Calculated properties

crystal, symmetry, case, method, remark, surface energy γ [J/m^2]
rhombohedral GaAl3P2Sb2(11-20) surface, R3m, 10.4 Å thick film, DFT (PBE), -, 0.5
L10 NiFe, P4/mmm, "(101) surface, 6.1 Å film", RPBE, doubtful: it includes the strain energy of another functional's geometry, 2.2
orthorhombic CuSn4(110) surface, Ccce, 5.7 Å thick film, AM05, doubtful: it includes the strain energy of another functional's geometry, 0.5
hexagonal RbTiPBr2(11-20) surface, P-6m2, 6.3 Å thick film, DFT (PBE), doubtful: it includes the strain energy of another functional's geometry, 0.0
Al5PAs3Sb, R3m, "(11-20) surface, 8.2 Å film", PET-MAD-S 1.6+D3(BJ) (machine-learned potential), -, 0.9
orthorhombic BaAg2TiS4(010) surface, I222, 7.0 Å thick film, r2SCAN+SOC, doubtful: it includes the strain energy of another functional's geometry, 0.3
orthorhombic Nb2WVO8(010) surface, Cmm2, 3.4 Å thick film, SevenNet-l3i5 (machine-learned potential), not the ground state, 1.0
marcasite FeTe2(010) surface, -, 9.2 Å thick film, PW91, doubtful: it includes the strain energy of another functional's geometry, 1.0